Calculated properties

[r2SCAN+rVV10] Ta(NtBu)(NEt2)3 adsorbed on Ge(100)-(2×1), with one H on each dimer atom, coverage 0.39 per nm², intact: deformation energy of the surface = 0.01 eV, deformation energy of the adsorbate = 0.01 eV, interaction energy of the deformed adsorbate and surface = -0.83 eV, nonlocal dispersion term of the adsorption energy = -0.66 eV
[r2SCAN+rVV10] CO on the monoclinic ZrO2(-111) facet, hydroxylated with 2.3 terminal and 2.3 bridging OH per nm² and carrying 2.3 H2O per nm², coverage 0.75 per nm², intact: deformation energy of the surface = 0.05 eV, deformation energy of the adsorbate = 0.00 eV, interaction energy of the deformed adsorbate and surface = -0.54 eV, nonlocal dispersion term of the adsorption energy = -0.14 eV, zero-point energy change on adsorption = 0.05 eV, highest harmonic wavenumber of the adsorbate = 2212 cm-1
[r2SCAN+rVV10] PH3 adsorbed at a fluorinated α-Al2O3(0001) surface carrying 5.1 singly coordinated and 5.1 bridging F atoms per nm², coverage 0.73 per nm², intact: deformation energy of the surface = 0.80 eV, deformation energy of the adsorbate = 0.12 eV, interaction energy of the deformed adsorbate and surface = -1.67 eV, nonlocal dispersion term of the adsorption energy = -0.19 eV, zero-point energy change on adsorption = 0.10 eV, highest harmonic wavenumber of the adsorbate = 2514 cm-1
[r2SCAN+rVV10] SiH2Cl2/β-Si3N4(10-10) (clean surface), coverage 0.76 per nm², intact (remark: at best metastable, as a reacted form is lower in r2SCAN+rVV10): deformation energy of the surface = 0.45 eV, deformation energy of the adsorbate = 0.51 eV, interaction energy of the deformed adsorbate and surface = -1.99 eV, nonlocal dispersion term of the adsorption energy = -0.28 eV, zero-point energy change on adsorption = 0.02 eV, highest harmonic wavenumber of the adsorbate = 2349 cm-1
[r2SCAN+rVV10] diethylzinc (DEZ) adsorbed on a bare Cu(110) slab, coverage 0.93 per nm², intact: deformation energy of the surface = 0.14 eV, deformation energy of the adsorbate = 1.07 eV, interaction energy of the deformed adsorbate and surface = -3.23 eV, nonlocal dispersion term of the adsorption energy = -0.59 eV
[r2SCAN+rVV10] MoO2Cl2 adsorbed on OH-terminated Si(111), with one OH on each top Si atom, coverage 0.87 per nm², intact (remark: the gap nearly closes, so it's sensitive to the cell and method; an idealized termination; at best metastable, as a reacted form is lower in r2SCAN+rVV10): deformation energy of the surface = 0.52 eV, deformation energy of the adsorbate = 0.71 eV, interaction energy of the deformed adsorbate and surface = -2.20 eV, nonlocal dispersion term of the adsorption energy = -0.34 eV, zero-point energy change on adsorption = 0.02 eV, highest harmonic wavenumber of the adsorbate = 983 cm-1
[r2SCAN+rVV10] AlMe2(OiPr) adsorbed on 4H-SiC(0001), with one H on each top Si atom, coverage 1.02 per nm², intact: deformation energy of the surface = 0.01 eV, deformation energy of the adsorbate = 0.05 eV, interaction energy of the deformed adsorbate and surface = -0.53 eV, nonlocal dispersion term of the adsorption energy = -0.39 eV
[r2SCAN+rVV10] AsH3 adsorbate on a hydroxylated In2O3(111) surface (bixbyite structure) with a bridging OH coverage of 3.4 per nm², coverage 0.56 per nm², intact: deformation energy of the surface = 0.07 eV, deformation energy of the adsorbate = 0.03 eV, interaction energy of the deformed adsorbate and surface = -0.65 eV, nonlocal dispersion term of the adsorption energy = -0.20 eV, zero-point energy change on adsorption = 0.06 eV, highest harmonic wavenumber of the adsorbate = 2263 cm-1